orthorhombic Au2Mg3Sc (Pmc21), (011) surface, Mg-terminated, with Au beneath
functional: r2SCAN meta-GGA
average surface energy of the two slab faces: 1.07 J/m2
directionally averaged mean tensile surface stress f: 1.2 N/m

monoclinic Cu2SiS3 (Cc), Si vacancy
functional: r2SCAN with HSE06 band edges
remark: further charges may be stable
number of unpaired electrons per defect of charge 0: 0.00
number of unpaired electrons per defect of charge -2: 2
number of unpaired electrons per defect of charge -3: 1

wurtzite gallium nitride (P63mc), Mo_{i}
functional: r2SCAN with HSE06 band edges
remark: further charges may be stable
number of unpaired electrons per defect of charge +4: 0.00
number of unpaired electrons per defect of charge +3: 3
number of unpaired electrons per defect of charge +2: 2
number of unpaired electrons per defect of charge +1: 1

tetragonal CuAg4F5 (I4/m), (110) surface, terminated by a half-occupied layer of Ag, with F beneath
functional: r2SCAN meta-GGA
E_vac − EF: 5.20 eV